CsTlSnF₆ (P312, No. 149) | DFT (PBEsol) | lowest optical-branch frequency at the BZ center (negative for an imaginary mode): -27.70 1/cm | average high-frequency dielectric constant: 2.198 | directionally averaged long-wavelength refractive index: 1.482 | linear birefringence (e-ray index minus o-ray index): -0.091
ordered Mg₀.₇₅Cd₀.₂₅O (Imm2, No. 44) | optPBE-vdW | enthalpy of formation: -2.43 eV atom⁻¹
Li5CuO4 (C2/m) | r2SCAN meta-GGA | a-axis lattice constant: 4.612 Å | cell length b: 9.124 Å | lattice parameter c: 4.604 Å | theoretical density: 2.881 g/cm³ | average nearest-neighbor distance ⟨dNN⟩: 1.889 Å | β angle of the conventional unit cell: 105.1 deg
CdHgZn₅Se₇ (R3m, No. 160) | DFT (PBEsol) (remark: without LO-TO splitting) | highest phonon wavenumber at q = 0 (without LO–TO splitting): 237 1/cm
PbLaNaSeTe₂ (Cmcm, No. 63) | mBJ | calculated E_gap: 1.66 eV
Ti₆Cd₂Cu (Fmmm, No. 69), +1.5% uniaxial deformation along [010] | r2SCAN meta-GGA | average DOS within approximately ±0.2 eV of the Fermi level: 0.759 states/eV per atom
Ti3Hf (Amm2) | r2SCAN meta-GGA | theoretical density: 7.179 g/cm³ | average nearest-neighbor distance ⟨dNN⟩: 2.895 Å | a-axis lattice constant: 9.444 Å | cell length b: 3.018 Å | lattice parameter c: 5.228 Å | mean Hf-site bond distance (CN = 14): 3.194 Å
TaNbRh₄Al₆ (I4/mmm, No. 139) | r2SCAN-L | enthalpy of formation: -0.81 eV atom⁻¹
Ga₃AlPN₃ (Pm, No. 6), -0.8% uniaxial deformation along [100] | r2SCAN meta-GGA | lowest optical-branch frequency at the BZ center (negative for an imaginary mode): 100.0 1/cm
MgSn₅ (P6̄2m, No. 189) | DFT-LDA | average DOS within approximately ±0.2 eV of the Fermi level: 0.485 states/eV per atom
TiNb2Si2C5 (R3m) | DFT-LDA (remark: doubtful: it includes the strain energy of another functional's geometry) | enthalpy of formation: 0.08 eV atom⁻¹
K4InI5 (I4/m) | DFT (PBEsol) | average volume per atom: 42.4 Å3/atom
Cu₃Si₂ (C2/m, No. 12), cell parameters taken from Cu₃Ga₂ | r2SCAN meta-GGA | average DOS within approximately ±0.2 eV of the Fermi level: 0.304 states/eV per atom | polarization-averaged intraband plasma energy: 7.416 eV | ρ0λ averaged over transport directions: 8.707 10⁻¹⁶ Ω m²
HfVW₂ (F4̄3m, No. 216) | PBEsol+DMFT | largest local d moment surviving at long times in the paramagnet: 0.587 Bohr magnetons | largest instantaneous d-electron local moment: 1.965 Bohr magnetons | mass enhancement m*/m: 1.278
NbCoSi (P6̄2m, No. 189) | DFT (PBEsol) (remark: without LO-TO splitting) | highest phonon wavenumber at q = 0 (without LO–TO splitting): 447 1/cm
ScY2Ga2N5 (R3m) | HSE06 hybrid DFT | lowest optical-branch frequency at the BZ center (negative for an imaginary mode): 22.74 1/cm
Li3Ti3Ir3SnSi2 (Imm2), +0.75% biaxial strain in the (100) plane | DFT (PBEsol) | total energy per atom referenced to zero strain: 1.666 meV per atom | mean biaxial stress (tension positive): 2.550 GPa
LiInSSe (I2₁2₁2₁, No. 24) | DFT (PBEsol) | lowest optical-branch frequency at the BZ center (negative for an imaginary mode): 70.43 1/cm | average high-frequency dielectric constant: 5.649 | directionally averaged long-wavelength refractive index: 2.377
TiPdGe (F4̄3m, No. 216) | DFT (PBEsol) | electron effective mass: 1.13 m_0
CaSnCl₄ (C2/m, No. 12) | r2SCAN+rVV10 | calculated E_gap: 3.20 eV
AuAg₂Zn (I4̄m2, No. 119), cell parameters taken from AuCu₂Zn | DFT (PBEsol) | (ρλ)_ab: 8.155 10⁻¹⁶ Ω m² | (ρλ)_c: 6.915 10⁻¹⁶ Ω m²
HgGaAlSeTe₃ (P1, No. 1) | HSEsol | electron effective mass: 0.16 m_0
CsKBrI (R3m, No. 160) | DFT (PBEsol) | enthalpy of formation: -1.76 eV atom⁻¹
Na2Mg2PAs (P4mm) | DFT (PBEsol) | VRH shear modulus G: 22.09 GPa | VRH-averaged elastic modulus E: 55.27 GPa | elastic stiffness coefficient c11: 82.55 GPa | elastic stiffness coefficient c12: 6.54 GPa | elastic stiffness coefficient c13: 21.32 GPa